Within PBEsol, the (10-10) surface of AgCrTe2 (R-3m) (3.4 Å film) is found to have a surface energy of 0.6 J/m².
Within EAM (force field), the (101) surface of FeCo5 (P4/mmm) (14.3 Å film) is found to have a surface energy of 2.2 J/m².